First-principles data

- the gas-phase reaction Sb(OMe)3 + NH3 → Sb(NH2)(OMe)2 + MeOH: transition-state theory on ωB97M(2)//PBE0-D3(BJ) (remark: not checked against measurements; the barrier from the reactants' complex may be much higher) log10 of the rate per molecule in s⁻¹ under 100 Pa of the co-reactant (200 °C) -4.6, log10 of the rate per molecule in s⁻¹ under 100 Pa of the co-reactant (300 °C) -3.4, log10 of the rate per molecule in s⁻¹ under 100 Pa of the co-reactant (400 °C) -2.6
- gas-phase reaction ZrI4 + H2O → ZrI3(OH) + HI: transition-state theory on r2SCAN-D4//PBE0-D3(BJ) (remark: not checked against measurements; the barrier from the reactants' complex may be much higher) log10 of the rate per molecule in s⁻¹ under 100 Pa of the co-reactant (200 °C) 1.5, log10 of the rate per molecule in s⁻¹ under 100 Pa of the co-reactant (300 °C) 1.9, log10 of the rate per molecule in s⁻¹ under 100 Pa of the co-reactant (400 °C) 2.2
- gas-phase reaction Pd(iPr-amd)2 + H2O → Pd(OH)(iPr-amd) + HiPr-amd, iPr-amd: N,N'-diisopropylacetamidinato: transition-state theory on r2SCAN-D4//PBE0-D3(BJ) (remark: not checked against measurements; the saddle lies below the separated products; the barrier from the reactants' complex may be much higher) log10 of the rate per molecule in s⁻¹ under 100 Pa of the co-reactant (200 °C) -0.5, log10 of the rate per molecule in s⁻¹ under 100 Pa of the co-reactant (300 °C) 0.1, log10 of the rate per molecule in s⁻¹ under 100 Pa of the co-reactant (400 °C) 0.4
- gas-phase reaction Se(NEt2)2 + H2O → Se(NEt2)(OH) + HNEt2: transition-state theory on r2SCAN-D4//PBE0-D3(BJ) (remark: not checked against measurements; the barrier from the reactants' complex may be much higher) log10 of the rate per molecule in s⁻¹ under 100 Pa of the co-reactant (200 °C) -8.1, log10 of the rate per molecule in s⁻¹ under 100 Pa of the co-reactant (300 °C) -6.3, log10 of the rate per molecule in s⁻¹ under 100 Pa of the co-reactant (400 °C) -5.0
- gas-phase reaction Al(iPr)3 + H2O → Al(iPr)2(OH) + C3H8: transition-state theory on PBE0-D3(BJ) (remark: not checked against measurements; the reactants first form a complex; the barrier from the reactants' complex may be much higher) log10 of the rate per molecule in s⁻¹ under 100 Pa of the co-reactant (200 °C) 4.4, log10 of the rate per molecule in s⁻¹ under 100 Pa of the co-reactant (300 °C) 3.9, log10 of the rate per molecule in s⁻¹ under 100 Pa of the co-reactant (400 °C) 3.6
- the gas-phase reaction NbMe5 + H2O → NbMe4(OH) + CH4: transition-state theory on r2SCAN-D4//PBE0-D3(BJ) (remark: not checked against measurements; the barrier from the reactants' complex may be much higher) log10 of the rate per molecule in s⁻¹ under 100 Pa of the co-reactant (200 °C) 1.0, log10 of the rate per molecule in s⁻¹ under 100 Pa of the co-reactant (300 °C) 1.2, log10 of the rate per molecule in s⁻¹ under 100 Pa of the co-reactant (400 °C) 1.4
- the gas-phase reaction Al(iPr)3 + HF → Al(iPr)2F + C3H8: transition-state theory on CCSD(T)//PBE0-D3(BJ) (remark: not checked against measurements; the reactants first form a complex; the barrier from the reactants' complex may be much higher) log10 of the rate per molecule in s⁻¹ under 100 Pa of the co-reactant (200 °C) 4.2, log10 of the rate per molecule in s⁻¹ under 100 Pa of the co-reactant (300 °C) 3.9, log10 of the rate per molecule in s⁻¹ under 100 Pa of the co-reactant (400 °C) 3.6
- gas-phase reaction Rh(EtCp)(chd) + H2 → RhH(chd) + EtCpH, chd: 1,3-cyclohexadiene: transition-state theory on PBE0-D3(BJ) (remark: not checked against measurements; the saddle lies below the separated products; oxidative addition wasn't searched) log10 of the rate per molecule in s⁻¹ under 100 Pa of the co-reactant (200 °C) -15.0, log10 of the rate per molecule in s⁻¹ under 100 Pa of the co-reactant (300 °C) -11.6, log10 of the rate per molecule in s⁻¹ under 100 Pa of the co-reactant (400 °C) -9.2
- the gas-phase reaction SnCl2 + H2O → SnCl(OH) + HCl: transition-state theory on PBE0-D3(BJ)//ωB97M-V (remark: not checked against measurements; the saddle lies below the separated products; the barrier from the reactants' complex may be much higher) log10 of the rate per molecule in s⁻¹ under 100 Pa of the co-reactant (200 °C) -0.1, log10 of the rate per molecule in s⁻¹ under 100 Pa of the co-reactant (300 °C) 0.4, log10 of the rate per molecule in s⁻¹ under 100 Pa of the co-reactant (400 °C) 0.8
- gas-phase reaction Cr(acac)3 + NH3 → Cr(NH2)(acac)2 + Hacac, acac: acetylacetonato: transition-state theory on ωB97M-V//PBE0-D3(BJ) (remark: not checked against measurements; the saddle lies below the separated products; the barrier from the reactants' complex may be much higher) log10 of the rate per molecule in s⁻¹ under 100 Pa of the co-reactant (200 °C) -11.5, log10 of the rate per molecule in s⁻¹ under 100 Pa of the co-reactant (300 °C) -8.9, log10 of the rate per molecule in s⁻¹ under 100 Pa of the co-reactant (400 °C) -7.1
- gas-phase reaction Hf(NMe2)4 + H2O → Hf(NMe2)3(OH) + HNMe2: transition-state theory on PBE0-D3(BJ) (remark: not checked against measurements; the reactants first form a complex; the barrier from the reactants' complex may be much higher) log10 of the rate per molecule in s⁻¹ under 100 Pa of the co-reactant (200 °C) 4.6, log10 of the rate per molecule in s⁻¹ under 100 Pa of the co-reactant (300 °C) 4.2, log10 of the rate per molecule in s⁻¹ under 100 Pa of the co-reactant (400 °C) 3.9
- gas-phase reaction Ti(OtBu)4 + H2O → Ti(OH)(OtBu)3 + tBuOH: transition-state theory on PBE0-D3(BJ) (remark: not checked against measurements; the barrier from the reactants' complex may be much higher) log10 of the rate per molecule in s⁻¹ under 100 Pa of the co-reactant (200 °C) -1.6, log10 of the rate per molecule in s⁻¹ under 100 Pa of the co-reactant (300 °C) -1.1, log10 of the rate per molecule in s⁻¹ under 100 Pa of the co-reactant (400 °C) -0.7
- gas-phase reaction SiH2(NEt2)2 + HF → SiH2F(NEt2) + HNEt2: transition-state theory on r2SCAN-D4//PBE0-D3(BJ) (remark: not checked against measurements; the barrier from the reactants' complex may be much higher) log10 of the rate per molecule in s⁻¹ under 100 Pa of the co-reactant (200 °C) 2.1, log10 of the rate per molecule in s⁻¹ under 100 Pa of the co-reactant (300 °C) 2.1, log10 of the rate per molecule in s⁻¹ under 100 Pa of the co-reactant (400 °C) 2.1
- gas-phase reaction Ca(dmap)2 + H2O → Ca(OH)(dmap) + Hdmap, dmap: 1-dimethylamino-2-propoxo: transition-state theory on r2SCAN-D4//PBE0-D3(BJ) (remark: not checked against measurements; the saddle lies below the separated products; the reactants first form a complex; the barrier from the reactants' complex may be much higher) log10 of the rate per molecule in s⁻¹ under 100 Pa of the co-reactant (200 °C) 3.9, log10 of the rate per molecule in s⁻¹ under 100 Pa of the co-reactant (300 °C) 4.8, log10 of the rate per molecule in s⁻¹ under 100 Pa of the co-reactant (400 °C) 5.4
- the gas-phase reaction SnMe(NMe2)3 + HF → SnMeF(NMe2)2 + HNMe2: transition-state theory on ωB97M(2)//PBE0-D3(BJ) (remark: not checked against measurements; the reactants first form a complex; the barrier from the reactants' complex may be much higher) log10 of the rate per molecule in s⁻¹ under 100 Pa of the co-reactant (400 °C) 6.7
- gas-phase reaction BH3 + NH3 → BH2(NH2) + H2: transition-state theory on r2SCAN-D4//PBE0-D3(BJ) (remark: not checked against measurements; the barrier from the reactants' complex may be much higher) log10 of the rate per molecule in s⁻¹ under 100 Pa of the co-reactant (200 °C) 2.0, log10 of the rate per molecule in s⁻¹ under 100 Pa of the co-reactant (300 °C) 2.2, log10 of the rate per molecule in s⁻¹ under 100 Pa of the co-reactant (400 °C) 2.3
- gas-phase reaction Al(NMe2)3 + H2S → Al(NMe2)2(SH) + HNMe2: transition-state theory on CCSD(T)//PBE0-D3(BJ) (remark: not checked against measurements; the reactants first form a complex; the barrier from the reactants' complex may be much higher) log10 of the rate per molecule in s⁻¹ under 100 Pa of the co-reactant (200 °C) 3.1, log10 of the rate per molecule in s⁻¹ under 100 Pa of the co-reactant (300 °C) 3.0, log10 of the rate per molecule in s⁻¹ under 100 Pa of the co-reactant (400 °C) 3.0
- gas-phase reaction Hf(NEt2)4 + H2O → Hf(NEt2)3(OH) + HNEt2: transition-state theory on r2SCAN-D4//PBE0-D3(BJ) (remark: not checked against measurements; the reactants first form a complex; the barrier from the reactants' complex may be much higher) log10 of the rate per molecule in s⁻¹ under 100 Pa of the co-reactant (200 °C) 4.9, log10 of the rate per molecule in s⁻¹ under 100 Pa of the co-reactant (300 °C) 4.4, log10 of the rate per molecule in s⁻¹ under 100 Pa of the co-reactant (400 °C) 4.0
- gas-phase reaction Ir(allyl)(C2H4)2 + NH3 → Ir(NH2)(C2H4)2 + propene: transition-state theory on ωB97M-V//PBE0-D3(BJ) (remark: not checked against measurements; the barrier from the reactants' complex may be much higher) log10 of the rate per molecule in s⁻¹ under 100 Pa of the co-reactant (200 °C) -11.7, log10 of the rate per molecule in s⁻¹ under 100 Pa of the co-reactant (300 °C) -9.4, log10 of the rate per molecule in s⁻¹ under 100 Pa of the co-reactant (400 °C) -7.8
- gas-phase reaction SiH2(NEt2)2 + NH3 → SiH2(NH2)(NEt2) + HNEt2: transition-state theory on PBE0-D3(BJ) (remark: not checked against measurements; the barrier from the reactants' complex may be much higher) log10 of the rate per molecule in s⁻¹ under 100 Pa of the co-reactant (200 °C) -9.9, log10 of the rate per molecule in s⁻¹ under 100 Pa of the co-reactant (300 °C) -7.8, log10 of the rate per molecule in s⁻¹ under 100 Pa of the co-reactant (400 °C) -6.4
- the gas-phase reaction SiPh(OMe)3 + NH3 → Si(NH2)(OMe)3 + C6H6: transition-state theory on ωB97M(2)//PBE0-D3(BJ) (remark: not checked against measurements; the barrier from the reactants' complex may be much higher) log10 of the rate per molecule in s⁻¹ under 100 Pa of the co-reactant (200 °C) -19.7, log10 of the rate per molecule in s⁻¹ under 100 Pa of the co-reactant (300 °C) -15.9, log10 of the rate per molecule in s⁻¹ under 100 Pa of the co-reactant (400 °C) -13.2
- gas-phase reaction Nb(OtBu)5 + NH3 → Nb(NH2)(OtBu)4 + tBuOH: transition-state theory on PBE0-D3(BJ) (remark: not checked against measurements; the saddle lies below the separated products; the barrier from the reactants' complex may be much higher) log10 of the rate per molecule in s⁻¹ under 100 Pa of the co-reactant (200 °C) -0.6, log10 of the rate per molecule in s⁻¹ under 100 Pa of the co-reactant (300 °C) -0.2, log10 of the rate per molecule in s⁻¹ under 100 Pa of the co-reactant (400 °C) 0.1
- gas-phase reaction MoOCl4 + SiH4 → Mo(O)HCl3 + SiH3Cl: transition-state theory on CCSD(T)//PBE0-D3(BJ) (remark: not checked against measurements) log10 of the rate per molecule in s⁻¹ under 100 Pa of the co-reactant (200 °C) -5.3, log10 of the rate per molecule in s⁻¹ under 100 Pa of the co-reactant (300 °C) -3.8, log10 of the rate per molecule in s⁻¹ under 100 Pa of the co-reactant (400 °C) -2.8
- the gas-phase reaction GaH3 + HF → GaH2F + H2: transition-state theory on CCSD(T)//PBE0-D3(BJ) (remark: not checked against measurements; the barrier from the reactants' complex may be much higher) log10 of the rate per molecule in s⁻¹ under 100 Pa of the co-reactant (200 °C) 0.9, log10 of the rate per molecule in s⁻¹ under 100 Pa of the co-reactant (300 °C) 1.4, log10 of the rate per molecule in s⁻¹ under 100 Pa of the co-reactant (400 °C) 1.8
- gas-phase reaction SiMe2(OMe)2 + H2O → SiMe(OH)(OMe)2 + CH4: transition-state theory on r2SCAN-D4//PBE0-D3(BJ) (remark: not checked against measurements; the barrier from the reactants' complex may be much higher) log10 of the rate per molecule in s⁻¹ under 100 Pa of the co-reactant (200 °C) -15.8, log10 of the rate per molecule in s⁻¹ under 100 Pa of the co-reactant (300 °C) -12.8, log10 of the rate per molecule in s⁻¹ under 100 Pa of the co-reactant (400 °C) -10.6
- gas-phase reaction Sc(OiPr)3 + H2O → Sc(OH)(OiPr)2 + iPrOH: transition-state theory on ωB97M-V//PBE0-D3(BJ) (remark: not checked against measurements; the saddle lies below the separated products; the reactants first form a complex; the barrier from the reactants' complex may be much higher) log10 of the rate per molecule in s⁻¹ under 100 Pa of the co-reactant (400 °C) 6.2
- the gas-phase reaction SiH3(NMe2) + H2O → SiH3(OH) + HNMe2: transition-state theory on PBE0-D3(BJ) (remark: not checked against measurements; the barrier from the reactants' complex may be much higher) log10 of the rate per molecule in s⁻¹ under 100 Pa of the co-reactant (200 °C) -4.3, log10 of the rate per molecule in s⁻¹ under 100 Pa of the co-reactant (300 °C) -3.2, log10 of the rate per molecule in s⁻¹ under 100 Pa of the co-reactant (400 °C) -2.4
- gas-phase reaction Si(NMe2)4 + HF → SiF(NMe2)3 + HNMe2: transition-state theory on ωB97M-V//PBE0-D3(BJ) (remark: not checked against measurements; the barrier from the reactants' complex may be much higher) log10 of the rate per molecule in s⁻¹ under 100 Pa of the co-reactant (200 °C) -1.2, log10 of the rate per molecule in s⁻¹ under 100 Pa of the co-reactant (300 °C) -0.6, log10 of the rate per molecule in s⁻¹ under 100 Pa of the co-reactant (400 °C) -0.1
- gas-phase reaction Sn(tBu)(NMe2)3 + NH3 → Sn(NH2)(NMe2)3 + isobutane: transition-state theory on CCSD(T)//PBE0-D3(BJ) (remark: not checked against measurements; the barrier from the reactants' complex may be much higher) log10 of the rate per molecule in s⁻¹ under 100 Pa of the co-reactant (200 °C) -19.6, log10 of the rate per molecule in s⁻¹ under 100 Pa of the co-reactant (300 °C) -15.8, log10 of the rate per molecule in s⁻¹ under 100 Pa of the co-reactant (400 °C) -13.0
- the gas-phase reaction SiMe4 + NH3 → SiMe3(NH2) + CH4: transition-state theory on PBE0-D3(BJ) (remark: not checked against measurements; the barrier from the reactants' complex may be much higher) log10 of the rate per molecule in s⁻¹ under 100 Pa of the co-reactant (200 °C) -19.6, log10 of the rate per molecule in s⁻¹ under 100 Pa of the co-reactant (300 °C) -15.5, log10 of the rate per molecule in s⁻¹ under 100 Pa of the co-reactant (400 °C) -12.7
- gas-phase reaction SbMe3 + HF → SbMe2F + CH4: transition-state theory on PBE0-D3(BJ) (remark: not checked against measurements; the barrier from the reactants' complex may be much higher) log10 of the rate per molecule in s⁻¹ under 100 Pa of the co-reactant (200 °C) -10.1, log10 of the rate per molecule in s⁻¹ under 100 Pa of the co-reactant (300 °C) -7.8, log10 of the rate per molecule in s⁻¹ under 100 Pa of the co-reactant (400 °C) -6.1
- gas-phase reaction ZrCl4 + HF → ZrFCl3 + HCl: transition-state theory on ωB97M(2)//PBE0-D3(BJ) (remark: not checked against measurements; the reactants first form a complex; the barrier from the reactants' complex may be much higher) log10 of the rate per molecule in s⁻¹ under 100 Pa of the co-reactant (200 °C) 3.1, log10 of the rate per molecule in s⁻¹ under 100 Pa of the co-reactant (300 °C) 3.2, log10 of the rate per molecule in s⁻¹ under 100 Pa of the co-reactant (400 °C) 3.2